Simulation summary

| crystal | symmetry | system | functional | remark | result | measured |
|---|---|---|---|---|---|---|
| Al2Ga2PSb3 | Amm2 | at 0.5 GPa | PW91 | - | volume per atom 27.7 Å³ per atom | - |
| trigonal B<sub>3</sub>AlIn<sub>2</sub>N<sub>6</sub> | P31m | - | PBE0 | - | calculated band gap 3.93 eV | - |
| cubic Al<sub>4</sub>N<sub>3</sub>P | P-43m | - | PET-OMAD-S (machine-learned potential) | - | lowest zone-center optical phonon frequency (negative if imaginary) 212.8 cm^-1 | - |
| orthorhombic ZrNiGe<sub>2</sub> | Pmn2<sub>1</sub> | - | rSCAN | - | volume per atom 16.2 Å³ per atom | - |
| trigonal Co<sub>2</sub>NiIn<sub>3</sub> | P-3m1 | - | DFT-PBE | - | mass density 9.280 g/cc; nearest-neighbor distance averaged over all atoms 2.714 Å; cell parameter a 4.446 Å; lattice constant c 5.446 Å; average nearest-neighbor distance at the 8-coordinate In site 2.723 Å | - |
| trigonal GeSi<sub>2</sub> | P-3m1 | (0001)-plane biaxial strain: +1% | GW (G0W0@PBEsol) | - | calculated smallest valence-to-conduction band gap at the same k-point 1.467 eV | - |
| tetragonal KNbO<sub>3</sub> | - | uniaxial strain ε = -0.75% along [110] | DFT (r2SCAN) | doubtful | conduction-band effective mass 0.44 m0 | - |
| AlInO3 | R3c | at 5 GPa | HSE06@PBE | - | calculated smallest valence-to-conduction band gap at the same k-point 3.928 eV | - |
| orthorhombic ordered ZnS<sub>0.5</sub>Se<sub>0.5</sub> | Pmn2<sub>1</sub> | - | Stillinger-Weber (force field) | - | volume per atom 21.4 Å³ per atom | - |
| cubic TiSiO<sub>4</sub> | F-43m | - | r2SCAN+D3(BJ)-ATM | - | incompressibility 122 GPa | - |
| cubic Ni<sub>2</sub>PdSn | Fm-3m | - | DFT-PBEsol | without LO-TO splitting | highest phonon wavenumber at q = 0 (without LO–TO splitting) 225 cm^-1 | - |
| hexagonal ZrSiC<sub>2</sub> | P6<sub>3</sub>mc | (0001) in-plane biaxial strain of -3%, no out-of-plane cell relaxation | DFT-PBEsol | - | direction-averaged hole mass m<sub>h</sub> (harmonic mean) 0.567 m0; strain-induced change in total energy 30.40 meV atom⁻¹; average in-plane stress (tensile positive) -13.03 GPa | - |
| Fe6PtNi | P4/mmm | - | DFT-PBEsol | - | density of states within about 0.2 eV of the Fermi energy 0.989 states/eV per atom; electron spin polarization in an energy window around E<sub>F</sub> -55.38 %; maximum local spin moment 2.688 Bohr magnetons | - |
| cubic BaZrO<sub>3</sub> | - | uniaxial strain ε = +0.8% along [111] | PET-OMAD-S (machine-learned potential) | - | strain-induced change in total energy 0.598 meV atom⁻¹; axial stress under uniaxial loading (tensile positive) 1.633 GPa | - |
| 2H-PbI<sub>2</sub> | P-3m1 | - | PBE+D3(BJ) | - | lowest zone-center optical phonon frequency (negative if imaginary) 61.25 cm^-1; average high-frequency dielectric constant 6.270; polarization-averaged long-wavelength refractive index 2.504 | electronic permittivity 5.9 (along c, infrared reflectivity), refractive index 2.7 |
| In3Al2GaN6 | P31m | - | PET-OMat-S (machine-learned potential) | - | second-order elastic constant C<sub>44</sub> 67.15 GPa; polycrystalline Poisson's ratio ν (Hill average) 0.270; Vickers hardness (empirical model) 11.79 GPa; longitudinal wave velocity of the polycrystalline aggregate 6.608 km/s; S-wave velocity of the polycrystalline material 3.709 km/s; Debye temperature Θ<sub>D</sub> from the average sound velocity 516.5 K | - |